Calculated properties

DFT-HSE06 gives C10H10N4O6Zn (space group P2_1/c) a calculated band gap Eg of 4.10 eV. DFT-r2SCAN gives YMgB4 (space group Pbam) an atomic volume of 10.8 Å³ per atom. DFT-r2SCAN gives LaNiSn3 (space group I4mm) a single-crystal elastic constant C11 of 116 GPa, a single-crystal elastic constant C12 of 60.4 GPa, a single-crystal elastic constant C13 of 50.9 GPa, a single-crystal elastic constant C33 of 117 GPa, a single-crystal elastic constant C44 of 17.5 GPa and a single-crystal elastic constant C66 of 38.9 GPa. DFT-r2SCAN gives Ca4PdAu3 (space group Pmm2) (remark: metallic, and in good metals electrons carry most of the heat) a B/G of 2.39, a longitudinal sound velocity of 3.40 km s⁻¹, a transverse sound velocity of 1.76 km s⁻¹, a Debye-averaged speed of sound of 1.97 km s⁻¹, a Debye temp. of 202 K and a minimum lattice thermal conductivity of 0.45 W m⁻¹ K⁻¹. DFT-r2SCAN gives TaNb6Mo5 (space group Cmmm) a calculated band gap Eg of 0.00 eV. r2SCAN+rVV10 predicts that CdBiSb (space group P3m1) has a perceptual lightness L* of 91, a CIELAB a* (+ red, − green) of -1, a b* coordinate in CIELAB colour space of -2 and a metric chroma C*ab of 2. r2SCAN+rVV10 gives PuSe2IBr (space group P-1) an EFG tensor eigenvalue Vzz for I of -16.7 ×10²¹ V/m², an asymmetry parameter of the electric field gradient at I of 0.64, a magnitude of the I quadrupole coupling constant of 278 MHz, a highest zero-field quadrupole resonance frequency of the I nuclei of 78.0 MHz, an EFG tensor eigenvalue Vzz for Br of 8.52 ×10²¹ V/m² and an asymmetry parameter of the electric field gradient at Br of 0.84. r2SCAN+rVV10 predicts that Ra4SiI4 (space group C2/m) has a distance to the convex hull of 20 meV atom⁻¹, a crystal binding energy relative to isolated atoms of 3.41 eV atom⁻¹, a density of 5.59 g/cm³ and a formation energy E_f calculated with spin–orbit coupling (SOC) of -1.472 eV atom⁻¹. DFT-r2SCAN predicts that LaSnS3 (space group Pnma) has a 450 nm reflectance of 32 %, a 550 nm reflectance of 34 %, a 633 nm reflectance of 30 % and a 650 nm reflectance of 31 %. DFT-r2SCAN predicts that La8Ir4Ag (space group C2/m) has a single-crystal elastic constant C11 of 61.8 GPa, a single-crystal elastic constant C12 of 36.6 GPa, a single-crystal elastic constant C13 of 28.7 GPa, a single-crystal elastic constant C22 of 78.3 GPa, a single-crystal elastic constant C23 of 31.4 GPa and a single-crystal elastic constant C33 of 68.5 GPa. DFT-r2SCAN gives Ca3Ir2Si4 (space group C2/m) an avg. Bader charge (Ca) of 1.36 e, an avg. Bader charge (Ir) of -2.01 e and an avg. Bader charge (Si) of -0.02 e. DFT-r2SCAN gives Bi3ZrNbO9 (space group P2_1) a me* along b of 0.53 mₑ, an electron effective mass in a direction tilted 7 degrees from the a axis of 0.59 mₑ and an effective electron mass at 7° to the ab-plane normal of 1.9 mₑ. DFT-HSE06 gives La4Al2O9 (space group P2_1/c) a calculated minimum direct energy gap of 5.84 eV and a calculated band-gap energy (incl. SOC) of 5.83 eV. DFT-r2SCAN predicts that NaBa2PuO6 (space group Fm-3m) has an energy separation to the next valence band of the same spin of 0.00 eV. r2SCAN+U gives Na2PuSnCl8 (space group P2/m) an atomic volume of 28.1 Å³ per atom. DFT-r2SCAN gives NdCu2In (space group Fm-3m) an interband imaginary permittivity ε″ at 3 eV of 13 and an interband imaginary permittivity ε″ at 5 eV of 9.8. DFT-r2SCAN gives RbGeIO6 (space group P312) an EFG tensor eigenvalue Vzz for O of 13.7 ×10²¹ V/m², an asymmetry parameter of the electric field gradient at O of 0.62, a magnitude of the O quadrupole coupling constant of 8.50 MHz and a highest zero-field quadrupole resonance frequency of the O nuclei of 2.39 MHz. DFT-r2SCAN predicts that Zr3Cu2Zn3 (space group P-62m) has a 450 nm reflectance of 55 %, a 550 nm reflectance of 57 %, a 633 nm reflectance of 57 % and a 650 nm reflectance of 59 %. r2SCAN+U predicts that Mn3O4 (space group I4_1/a) has a me* of 3.10 mₑ. r2SCAN shifted to the HSE06 gap predicts that CuSO4 (space group C2/c) has an index of refraction for b-polarized light (589 nm) of 1.66, a n (λ = 589 nm, E at 43° to a) of 1.71 and a refractive index at 589 nm at 36° to the c axis of 1.77. In the lab, CuSO4 (orthorhombic) shows a refractive index of 1.739 (single value listed). DFT-r2SCAN predicts that AcMgTlH (space group P4/nmm) has a mean imaginary part of the interband dielectric function from 800 to 2500 nm of 18. DFT-r2SCAN gives BaCd2(PO4)2 (space group R-3) an avg. Bader charge (Ba) of 1.70 e, an avg. Bader charge (Cd) of 1.40 e, an avg. Bader charge (P) of 3.84 e and an avg. Bader charge (O) of -1.52 e. r2SCAN+U gives CaFe4(PO4)4 (space group P-1) a minimum phosphorus–oxygen bond distance d_min of 1.53 Å, a minimum iron–oxygen bond distance d_min of 1.87 Å and a minimum calcium–oxygen bond distance d_min of 2.34 Å. r2SCAN+rVV10 predicts that ordered K1.5Na0.5Po (space group Ibam) has an EFG tensor eigenvalue Vzz for Na of -0.37 ×10²¹ V/m², an asymmetry parameter of the electric field gradient at Na of 0.86, a magnitude of the Na quadrupole coupling constant of 0.938 MHz, a highest zero-field quadrupole resonance frequency of the Na nuclei of 0.523 MHz, an EFG tensor eigenvalue Vzz for Po of 14.3 ×10²¹ V/m² and an asymmetry parameter of the electric field gradient at Po of 0.60. r2SCAN+rVV10 gives La3CBi (space group Pnma) a centroid of the occupied Bi 6s PDOS (EF = 0) of -10.74 eV, a Bi 6p PDOS per atom integrated over occupied states of 3.7 and a centroid of the occupied Bi 6p PDOS (EF = 0) of -2.33 eV. DFT-r2SCAN gives Sc4InSnC2 (space group P-6m2) an average Bader volume per Sc atom of 11.0 Å³, an average Bader volume per In atom of 33.8 Å³, an average Bader volume per Sn atom of 32.9 Å³ and an average Bader volume per C atom of 18.1 Å³. DFT-r2SCAN predicts that Zr2NbIn (space group P4/mmm) has a magnitude of the Nb quadrupole coupling constant of 22.9 MHz, a highest zero-field quadrupole resonance frequency of the Nb nuclei of 3.82 MHz, an EFG tensor eigenvalue Vzz for In of -1.72 ×10²¹ V/m², an asymmetry parameter of the electric field gradient at In of 0.09, a magnitude of the In quadrupole coupling constant of 32.0 MHz and a highest zero-field quadrupole resonance frequency of the In nuclei of 5.34 MHz. DFT-r2SCAN predicts that the 99Ru Mössbauer spectrum of RuPd8 (space group I4/mmm) has a δIS (Ru, rel. to Ru metal) of -0.30 mm/s, a quadrupole coupling eQV_zz at the Ru site of -0.03 mm/s, an EFG tensor eigenvalue Vzz for Ru of -0.40 ×10²¹ V/m² and an asymmetry parameter of the electric field gradient at Ru of 0.00. DFT-r2SCAN gives La8Co2Ir (space group C2/m) an E_form of -0.15 eV atom⁻¹. DFT-r2SCAN predicts that Ti4CuSi4 (space group C2/m) has an optical dielectric constant (real part, 633 nm) of 1.6 and an absorptive part ε2 of the complex permittivity for 633 nm light of 20. r2SCAN+rVV10 predicts that C6H14Cl2N8Sn (space group P2_1/c) has a N 2p PDOS per atom integrated over occupied states of 3.5, an occupied N 2p band centre relative to the VBM of -4.75 eV, a H 1s PDOS per atom integrated over occupied states of 0.7, an occupied H 1s band centre relative to the VBM of -6.41 eV, a Cl 3p PDOS per atom integrated over occupied states of 5.6 and an occupied Cl 3p band centre relative to the VBM of -1.11 eV. r2SCAN+rVV10 gives RbInBr6 (space group P1) an occupied Br 4p band centre relative to the VBM of -1.46 eV.